First-principles data

According to rev-vdW-DF2, a single O adatom on the bare Ti termination of TiN(111) (remark: the program warned about an electronic state) has a shortest distance to an Ti atom at the transition state of the lowest-barrier hop of 1.89 Å, an adatom height at the transition state of the easiest hop, relative to the clean surface's outermost atom of 1.28 Å, a Bader partial charge at the lowest-barrier hop's transition state of -1.18 e and a Hirshfeld spin moment (absolute value) of the diffusing adatom at the top of the lowest hopping barrier of 0.00 μB. At the PBEsol level, a single Ru adatom on one pseudomorphic layer of Ti grown on Ta(110) (remark: the program warned about an electronic state; the added element's arrangement is assumed) shows a shortest distance to an Ti atom at the transition state of the lowest-barrier hop of 2.24 Å, an adatom height at the transition state of the easiest hop, relative to the clean surface's outermost atom of 1.65 Å, a Bader partial charge at the lowest-barrier hop's transition state of -1.18 e and a Hirshfeld spin moment (absolute value) of the diffusing adatom at the top of the lowest hopping barrier of 0.00 μB. According to PBEsol, a Mo monomer on Ti(0001) (remark: the program warned about an electronic state; functionals disagree on its spin) has a d_min(adatom–Ti) at the lowest-energy adsorption site of 2.36 Å, a vertical distance above the outermost atom of the clean surface, at the minimum-energy site of 1.51 Å and an unsigned Hirshfeld spin moment of the adatom in its ground-state adsorption site of 0.00 μB.